When TiMoGe4 in C2/m is calculated with HSE06 hybrid DFT, the volume is 15.3 Å^3/atom.

When LiYAg2P2 (lithium yttrium silver phosphide) in #164 is calculated with MACE-MPA-0 (machine-learned potential), the volume is 17.7 Å^3/atom.